Compound, Symmetry, Functional, Result
tetragonal NiIrPt6, "I4/mmm, tetragonal", r²SCAN, bulk resistivity times mean free path along the axis where the product is largest 9.74 ×10⁻¹⁶ Ω m²; charge-current spin polarization Pj -7 %
FeNbN, P4/nmm, r²SCAN, bulk resistivity times mean free path along the axis where the product is largest 41.4 ×10⁻¹⁶ Ω m²; charge-current spin polarization Pj -45 %
orthorhombic MoRh5Pt6, "Immm, orthorhombic", r²SCAN, bulk resistivity times mean free path along the axis where the product is largest 9.89 ×10⁻¹⁶ Ω m²
tetragonal Pd7SnSb2, "I4/mmm, tetragonal", r²SCAN, bulk resistivity times mean free path along the axis where the product is largest 21.5 ×10⁻¹⁶ Ω m²
monoclinic Mg3Ag2Zn4, "C2/m, monoclinic", r²SCAN, bulk resistivity times mean free path along the axis where the product is largest 24.1 ×10⁻¹⁶ Ω m²
rhombohedral Y4Ru2Zn, "R-3m, rhombohedral", r²SCAN, bulk resistivity times mean free path along the axis where the product is largest 18.9 ×10⁻¹⁶ Ω m²
Ca3Pd8Ga, R3m, r²SCAN, bulk resistivity times mean free path along the axis where the product is largest 25.7 ×10⁻¹⁶ Ω m²
tetragonal Rh3ZnIn2, "P4/mmm, tetragonal", r²SCAN, bulk resistivity times mean free path along the axis where the product is largest 24.1 ×10⁻¹⁶ Ω m²
monoclinic La3RhPd, "P21/c, monoclinic", r²SCAN, bulk resistivity times mean free path along the axis where the product is largest 39.9 ×10⁻¹⁶ Ω m²
ZrZn7, P4/mmm, r²SCAN, bulk resistivity times mean free path along the axis where the product is largest 19.3 ×10⁻¹⁶ Ω m²
tetragonal Sr2Pd3GaSi4, "P-4m2, tetragonal", r²SCAN, bulk resistivity times mean free path along the axis where the product is largest 29.0 ×10⁻¹⁶ Ω m²
hexagonal FeCoSi, "P-62m, hexagonal", r²SCAN, bulk resistivity times mean free path along the axis where the product is largest 36.2 ×10⁻¹⁶ Ω m²; charge-current spin polarization Pj 70 %
orthorhombic Y11Pd4Zn9, "Cmmm, orthorhombic", r²SCAN, bulk resistivity times mean free path along the axis where the product is largest 32.9 ×10⁻¹⁶ Ω m²
Sc3PdSe, Cmcm, r²SCAN, bulk resistivity times mean free path along the axis where the product is largest 43.2 ×10⁻¹⁶ Ω m²
orthorhombic YZrB4, "Immm, orthorhombic", r²SCAN, bulk resistivity times mean free path along the axis where the product is largest 15.9 ×10⁻¹⁶ Ω m²
orthorhombic ZnIn3, "Pnma, orthorhombic", r²SCAN, bulk resistivity times mean free path along the axis where the product is largest 11.2 ×10⁻¹⁶ Ω m²
LaZr, Pbcm, r²SCAN, bulk resistivity times mean free path along the axis where the product is largest 20.6 ×10⁻¹⁶ Ω m²
Sr2RhIr3Sb4, P-4m2, r²SCAN, bulk resistivity times mean free path along the axis where the product is largest 121 ×10⁻¹⁶ Ω m²; charge-current spin polarization Pj 7 %
monoclinic V4Mo2Ge3C3, "C2/c, monoclinic", r²SCAN, bulk resistivity times mean free path along the axis where the product is largest 12.9 ×10⁻¹⁶ Ω m²
Ti2VSn, Ama2, r²SCAN, bulk resistivity times mean free path along the axis where the product is largest 41.0 ×10⁻¹⁶ Ω m²
tetragonal HfNiPd2, "P4/mmm, tetragonal", r²SCAN, bulk resistivity times mean free path along the axis where the product is largest 54.0 ×10⁻¹⁶ Ω m²
La2Mg4NiAg, Amm2, r²SCAN, bulk resistivity times mean free path along the axis where the product is largest 35.7 ×10⁻¹⁶ Ω m²
Y2Ru5SiB2, P4/mbm, r²SCAN, bulk resistivity times mean free path along the axis where the product is largest 17.9 ×10⁻¹⁶ Ω m²
monoclinic Ba2IrZn2, "C2/m, monoclinic", r²SCAN, bulk resistivity times mean free path along the axis where the product is largest 39.0 ×10⁻¹⁶ Ω m²